{"compound": "Ca4Pt3Au", "space_group": "Pmm2, #25", "method": "r²SCAN", "states at the Fermi level [per eV per atom]": 0.27}
{"compound": "BaCa2MgCl8", "space_group": "P2/m, #10", "method": "r2SCAN + SOC", "valence spin splitting [meV]": 0.00, "valence spin splitting coefficient α [eV Å]": 0.00, "conduction spin splitting [meV]": 0.00, "conduction spin splitting coefficient α [eV Å]": 0.00}